{"compound": "rhombohedral Bi3SbS6", "space_group": "R-3m", "system": "temperature: 900, bands: hse06, doping: 19", "method": "Boltzmann transport in two models of scattering (r²SCAN's bands fitted to HSE06's, without spin-orbit coupling)", "two-signed Seebeck coefficient at 900 K [μV/K]": 0.0}